{"compound": "tetragonal BaTiO3(001) film (space group P4mm) between two short-circuited RuO2-terminated SrRuO3(001) electrodes", "system": "9 cation planes thick, ending in BaO, cubic perovskite SrRuO3 strained to fit the film, abrupt single-domain model, polarity named as it started, at the interface that the polarization points toward", "method": "r2SCAN+rVV10", "remark": "not checked against measurements; the film lost most of its polarization as it relaxed", "interfacial O–Ru contact density (O in the film, Ru in the electrode) [per nm²]": 6.4, "minimum O(film)–Ru(electrode) interatomic distance d_min [Å]": 2.02, "average O(film)–Ru(electrode) contact distance [Å]": 2.02, "interfacial Ba–O contact density (Ba in the film, O in the electrode) [per nm²]": 25.4, "minimum Ba(film)–O(electrode) interatomic distance d_min [Å]": 2.84, "average Ba(film)–O(electrode) contact distance [Å]": 2.84}
{"compound": "(001)-oriented polar orthorhombic ZrO2 (space group Pca2_1) between short-circuited (0001)-oriented ruthenium electrodes", "system": "8 cation planes thick, hcp Ru strained to fit the film, abrupt single-domain model, polarization counted from cubic fluorite, at the interface that the polarization points away from", "method": "r2SCAN+rVV10", "remark": "not checked against measurements; the electrode is strained by up to 5.5%", "interfacial O–Ru contact density (O in the film, Ru in the electrode) [per nm²]": 12.5, "minimum O(film)–Ru(electrode) interatomic distance d_min [Å]": 2.00, "average O(film)–Ru(electrode) contact distance [Å]": 2.13, "interfacial Zr–Ru contact density (Zr in the film, Ru in the electrode) [per nm²]": 23.8, "minimum Zr(film)–Ru(electrode) interatomic distance d_min [Å]": 3.07, "average Zr(film)–Ru(electrode) contact distance [Å]": 3.50}